Calculated properties

When an O atom (bonded to 1 In, 2 Ga and 1 Zn; 3.01 Å from the defect) at an O vacancy holding one H (charge -1; as H on metal; the missing O was bonded to 1 In and 2 Ga; nearest metals Ga at 1.9 Å, Ga at 1.9 Å, Zn at 3.0 Å, Ga at 3.1 Å and Ga at 3.2 Å) in amorphous In-Ga-Zn-O (In:Ga:Zn = 1:2:1) is calculated with r2SCAN (remark: such values missed their lab check; a learned potential made the glass; it may ionize in a larger cell; metals trap two of the electrons, and in HSE06 such forms are almost never as stable as charge +1; includes a lasting rearrangement of the glass), the quadrupole coupling C_Q of ¹⁷O is -2.45 MHz and the field-gradient asymmetry η is 0.87.
When the Si$_\text{Ga}$–V$_\text{Ga}$ complex in zincblende gallium phosphide (space group F$\bar{4}$3m) (charge -1, spin 1/2, about C1 symmetry, nucleus: P with 3 Ga at 2.35 Å, with the most spin) is calculated with DD-PBE0 on HSE06 geometries (remark: the isotropic part lacks core polarization), the isotropic ³¹P hyperfine coupling a is 417 MHz and the axial ³¹P hyperfine coupling b (A∥ = a + 2b) is 186 MHz.
When an In atom (with a share of the trapped electrons; neighbours O at 2.16, 2.20, 2.21 and 2.22 Å; nearest metal In at 2.88 Å; 1.73 Å from the defect) at an O vacancy (charge 0; the missing O was bonded to 3 In; nearest metals In at 1.6 Å, In at 1.7 Å, In at 2.0 Å and In at 3.8 Å) in amorphous In-Zn oxide (In:Zn = 5:1) is calculated with HSE06 on r²SCAN geometries (remark: such values missed their lab check, which had only other elements; a learned potential made the glass), the quadrupole coupling C_Q of ¹¹⁵In is 195 MHz and the field-gradient asymmetry η is 0.47.
When a Ga atom (bonded to 4 O; 3.10 Å from the defect) at an O vacancy holding two H (charge +2; as one H on metal and a hydroxyl; the missing O was bonded to 2 Ga and 1 Zn; nearest metals Ga at 1.7 Å, Zn at 2.0 Å, Ga at 2.5 Å, Zn at 2.9 Å and Ga at 3.1 Å) in gallium zinc oxide (amorphous, 2 Ga per 1 Zn) is calculated with r2SCAN (remark: not checked against measurements; a learned potential made the glass; includes a lasting rearrangement of the glass; without the cell's charged background, about 0.2 eV higher per unit of positive charge; with the core hole its sign may differ), the initial-state Ga 1s binding-energy shift (relative to its element's mean in the defect-free film) is -0.25 eV and the initial-state Ga 1s binding-energy shift (relative to the same atom without the defect) is -0.05 eV.
We ran RPBE on r²SCAN+rVV10 geometries on a shorted FeCAP made of (001)-oriented Pca21 ZrO$_{2}$ and (111)-oriented, titanium-terminated TiN electrodes (8 cation planes thick, rock-salt TiN strained to fit the film, abrupt single-domain model, polarization counted from cubic fluorite, with 1/2 O added for each outermost cation at its top interface, at the top electrode) (remark: the same calculation in r2SCAN+rVV10 missed its lab check; a band edge is near the Fermi level in r2SCAN+rVV10, so carriers may spill into the film; electrons in the film probably pin an interface's barrier; includes any change in the interface's bonding) and found that its change in the electron barrier on polarization switching (pointing away from the electrode minus toward it) is 0.18 eV.
When the As-substituted Si dangling bond with N_2O back-bonds near the Si$_{4}$O$_{5}$N$_{2}$/Si(001) interface (at a depth of 4.1 Å in amorphous Si$_{4}$O$_{5}$N$_{2}$ from interface 1) is calculated with r2SCAN (remark: one site in one model; shallow levels aren't counted), the stable charge across the gap of Si is 0.00 e.
When the product-side complex on the gas-phase ligand-exchange pathway from AlF$_{3}$ + Ga(CH$_{3}$)$_{3}$ to Al(CH$_{3}$)F$_{2}$ + Ga(CH$_{3}$)$_{2}$F (singlet state) is calculated with ωB97X-D3(BJ), the Al-F distance (bond that the reaction breaks) is 1.79 Å, the Al-F Mayer bond order (bond that the reaction breaks) is 0.67, the Ga-C distance (bond that the reaction breaks) is 4.34 Å, the Ga-C Mayer bond order (bond that the reaction breaks) is 0.00, the Al-C distance (bond that the reaction forms) is 1.93 Å and the Al-C Mayer bond order (bond that the reaction forms) is 1.12.
When a surface Pd atom (bonded to 9 Pd, and to O of the adsorbate; level with the adsorbate-free surface's top heavy atom) beside intact adsorbed acetylacetone (enol) on Pd(111) (clean surface) (surface concentration Γ = 0.95 nm⁻²) is calculated with r²SCAN+rVV10, the shortest bond length Pd-Pd is 2.71 Å, the longest bond length Pd-Pd is 2.85 Å and the bond length Pd-O (to the adsorbate) is 2.16 Å.
We ran r²SCAN with semicore states on a Zn atom (bonded to 4 O at 1.98 to 2.11 Å) in amorphous In-Ga-Zn-O (In:Ga:Zn = 2:1:2) (defect-free, melt-quenched sample 6) (remark: such values missed their lab check; a learned potential made the glass) and found that its quadrupole coupling C_Q of ⁶⁷Zn is 27.1 MHz.
We ran DD-PBE0 on HSE06 geometries on the point defect Al$_\text{Si}$ in zircon (ZrSiO$_{4}$) (charge 0, spin 1/2, about Cs symmetry, nucleus: Si with 4 O at 1.62 to 1.64 Å, 3.98 Å from the atom with the most spin) (remark: a lower, rearranged state exists; the isotropic part lacks core polarization) and found that its isotropic ²⁹Si hyperfine coupling a is 1.14 MHz and its axial ²⁹Si hyperfine coupling b (A∥ = a + 2b) is -0.21 MHz.
We ran rev-vdW-DF2 on the reaction SiH2Cl2* → SiHCl2* + H* on Si-terminated NbSi2(10-12) precovered with 3.9 N(CH3)2 per nm² (1.53 nm² cell) (remark: not checked against measurements; an adsorbed state may be short-lived; it may split as it lands; the surface itself rearranges; the layer rearranges into a higher form than its reference, and a lower one may exist) and found that its reaction energy (each species adsorbed separately) is -0.16 eV.
We ran r²SCAN+rVV10 on the band of the antisymmetric Ga-N stretch of N bonded to three Ga and Hf (mixed with the symmetric Hf-N stretch of N bonded to three Ga and Hf; the highest in wavenumber of 3 such; one mode per cell) at the reacting site after the step Hf(NMe2)4 → Hf(NMe2)3* + NMe2* on bare GaN(10$\bar{1}$0) surface with no adsorbates (simulation cell of 1.0 nm²) (remark: the product may have lower forms) and found that its harmonic wavenumber is 742 cm-1 and its harmonic wavenumber with D in place of H is 741 cm-1.
We ran r2SCAN on polar Pca2₁ Hf$_{0.5}$Zr$_{0.5}$O$_{2}$ with cation-site Y and anion-site F fractions of 12.5% and 6.25% respectively (σ = 0, Hf$_{14}$Zr$_{14}$Y$_{4}$O$_{60}$F$_{4}$ SQS (one configuration), monodomain, direction 1 = longest axis, direction 3 = +P defined from the fluorite structure) (remark: not checked against measurements) and found that its elastic constant C44 is 83 GPa, its elastic constant C55 is 77 GPa and its elastic constant C66 is 112 GPa.
When a monolayer of InSe atop a polar Ga$_{2}$Te$_{3}$ monolayer isostructural with α-In$_{2}$Se$_{3}$ (1x1 on 1x1, misfit strain in the polar layer, its P away from InSe, 6-coordinate side at the interface) is calculated with rev-vdW-DF2 (remark: not checked against measurements; rough, as the gap is nearly or fully closed; sensitive to the choice of valence shells), the interlayer binding energy is 17.52 meV/Å² and the interlayer spacing between the facing atomic planes is 3.110 Å.
When Hf on Al's site next to Y on Al's site in α-Al2O3 (space group R-3c) (charge 0, spin 1/2, about C3 symmetry, nucleus: O with 3 Al at 1.81 to 1.96 Å and 1 Y at 2.09 Å, 4.05 Å from the atom with the most spin, mean of 3 alike) is calculated with HSE06, the isotropic ¹⁷O hyperfine coupling a is -1.57 MHz, the axial ¹⁷O hyperfine coupling b (A∥ = a + 2b) is -0.83 MHz, the quadrupole coupling eQVzz/h of ¹⁷O is 3.31 MHz, the field-gradient asymmetry η is 0.75, the net spin on the atom (in its Voronoi cell) is 0.007 electrons and the net p spin on the atom (in its PAW sphere) is 0.002 electrons.
We ran LAK on r²SCAN geometries on a Ga atom (bonded to 4 O; 2.29 Å from the defect) at interstitial H (charge -1; as H on metal; nearest metals Ga at 1.6 Å, Ga at 2.3 Å, Ga at 2.6 Å, Ga at 3.0 Å and Ga at 3.2 Å) in gallium zinc oxide (amorphous, 5 Ga per 1 Zn) (remark: such values missed their lab check; a learned potential made the glass; usually not the lowest form at this charge) and found that its quadrupole coupling C_Q of ⁷¹Ga is -13.0 MHz.
When the etch step (*O)3SiF + FNO(g) → (*O)2SiF2 + *ONO (FNO breaking the Si-O back bond) on α-cristobalite SiO$_{2}$(101) surface with a coverage of 4.9 F/nm² (in-plane cell area of 1.63 nm²) is calculated with HSE06-D3(BJ)//r²SCAN+rVV10 with a ωB97M-V cluster correction (remark: r2SCAN+rVV10 missed its lab check on barriers; a lower path may exist), the reverse barrier is 0.07 eV.
We ran PBEsol + Kubo-Greenwood on gallium atoms randomly occupying aluminum lattice sites in nickel monoaluminide (space group Pm$\bar{3}$m) (Al-site fraction 12%, overall site fraction 6.1/100, no phonons, direction-averaged) (remark: the extrapolation to zero broadening is over 20% unsure; unreliable and perhaps mostly an artifact, as the method gives even the perfect crystal a sizable resistivity) and found that its residual resistivity is 0.83 μΩ cm and its residual resistivity per defect concentration is 0.14 μΩ cm per % of sites.
We ran ωB97M-V//ωB97X-D3(BJ) on the reactant complex of the gas-phase protolysis TiBr4 + CH3C(O)OH → Ti(CH3C(O)O)Br3 + HBr (singlet) (remark: not checked against measurements) and found that its enthalpy at 298 K relative to the separated reactants is -45.1 kJ/mol.
We ran HSE06 on the N$_\text{O}$–Y$_\text{Hf}$ complex in hafnon (hafnium silicate) (charge 0, spin 1, about Cs symmetry, nucleus: O with 1 Si at 1.58 Å, 1 Hf at 2.13 Å and 1 Y at 2.38 Å, 2.61 Å from the atom with the most spin) and found that its net p spin on the atom (in its PAW sphere) is 0.036 electrons.
When a Ti atom (bonded to 6 N at 2.08 to 2.37 Å; bonded to the added N; in the electrode's outer plane) at N on O's site (2.4 Å into the amorphous HfO2 from the electrode's outer plane) in a stack of TiN(001)/amorphous HfO$_{2}$/TiN(001) is calculated with r²SCAN ΔSCF (remark: atoms' shifts narrowly missed their lab check; one small model of the interface; the stack has a lower, rebuilt form; includes a wider rearrangement of the stack), the core-level Ti 2p binding-energy shift (relative to the same atom without the defect) is -0.12 eV.
We ran a mean-field microkinetic model on optB88-vdW//rev-vdW-DF2 (worse than guessing on published processes) on thermal ALD of Rh on Rh(100) from Rh(EtCp)(chd), then O3, then H2 (doses: 10 Pa for 2 s then 100 Pa for 10 s then 100 Pa for 10 s, with 5 s purges, chd: 1,3-cyclohexadiene) (remark: this model missed its lab check; the model has no sink for the precursor's carbon, so any that stays limits growth; saturation is unsure, as dense layers rebuild the surface; no growth of Rh, with solid C favoured; that may be false, as this functional puts deposition too far uphill) and found that its net Rh growth per cycle (100 °C) is 0.00 atoms/nm².
When the Hf$_\text{La}$–V$_\text{La}$ complex in A-lanthanum oxide (charge -1, spin 1/2, about C1 symmetry, nucleus: La with 7 O at 2.32 to 2.89 Å, 2.65 Å from the atom with the most spin) is calculated with DD-PBE0 on HSE06 geometries (remark: this charge is never the stable one; not fully relaxed; the isotropic part lacks core polarization), the isotropic ¹³⁹La hyperfine coupling a is -10.0 MHz and the axial ¹³⁹La hyperfine coupling b (A∥ = a + 2b) is 1.29 MHz.
When a Ga atom (bonded to 4 O; 2.83 Å from the defect) at interstitial H (charge -1; as H on metal; nearest metals In at 1.8 Å, Ga at 2.5 Å, Ga at 2.8 Å, Ga at 2.9 Å and Ga at 3.0 Å) in indium gallium oxide (amorphous, 2 In per 1 Ga) is calculated with HSE06 on r²SCAN geometries (remark: such values missed their lab check; a learned potential made the glass; usually not the lowest form at this charge; includes a lasting rearrangement of the glass), the quadrupole coupling C_Q of ⁷¹Ga is 21.3 MHz.